DFT results

We ran DFT-r2SCAN on MgCo4As2 in P42/mnm, #136 and found that its theoretical VBM–CBM gap is 0.00 eV.